According to r2SCAN meta-GGA, an N dangling bond (backed by three Ga) near the interface of SiO2 on the polar faces of GaN (1.0 Å into the GaN from interface 2, the N face, (000-1), of GaN against SiO2, total charge 0, reaction: N• + H2 → N-H + H) (remark: one path at one site in one model; not checked against measurements) has an ETS − E(DB⁰) − E(H2, gas) of 1.09 eV and a total-energy change from separated reactants to separated products of 0.06 eV. At the HISS level, an N DB with two Si back bonds near the Si3N4/Al0.25Ga0.75N interfaces on the polar faces (5.5 Å into the amorphous Si3N4 from interface 1, the metal face, (0001), of Al0.25Ga0.75N against Si3N4, total charge 0, reaction: N• + H2 → N-H + H) (remark: one path at one site in one model; an end point may not be fully relaxed; more than one step, with one saddle converged; not checked against measurements) shows an ETS − E(DB⁰) − E(H2, gas) of 1.19 eV. According to HISS, an N DB with two Si back bonds near the Si3N4/GaN interfaces on the polar faces (3.3 Å into the amorphous Si3N4 from interface 2, the N face, (000-1), of GaN against Si3N4, total charge 0, reaction: N• + H2 → N-H + H) (remark: one path at one site in one model; the released atom ends up bonded, not free; more than one step, with one saddle converged; not checked against measurements) has an ETS − E(DB⁰) − E(H2, gas) of 0.83 eV.